Simulation summary

SevenNet-0 (machine-learned potential) predicts that Hf2CO (P4/nmm) (remark: without LO-TO splitting) has a highest zone-center phonon frequency of 658 cm⁻¹.
hybrid DFT (HSE06) predicts that PbSi4C4Sn (P3m1, trigonal) (remark: without LO-TO splitting) has a highest zone-center phonon frequency of 902 cm⁻¹.
DFT (PBEsol) predicts that ordered Cd0.5Zn0.5Al2O4 (F-43m, cubic) (remark: doubtful) has a mean lattice thermal conductivity at 300 K of 11.12 W/(m K) and a mean lattice thermal conductivity at 300 K with a single isotope of each element of 11.34 W/(m K).
r²SCANh gives ordered Ga0.875Al0.125N (R3m, rhombohedral) a theoretical smallest direct gap of 3.069 eV.